We ran MACE-MPA-0 (machine-learned potential) on tetragonal Ca2CuFeO3Se (100) (P4/nmm) (3.8 Å film) and found that its γ_surf is 0.6 J/m2.

We ran BLYP on a (10-11) slab of rhombohedral Ir3Cu2 intermetallic (R-3m) (4.6 Å film) (remark: doubtful: it includes the strain energy of another functional's geometry) and found that its γ_surf is 2.0 J/m2.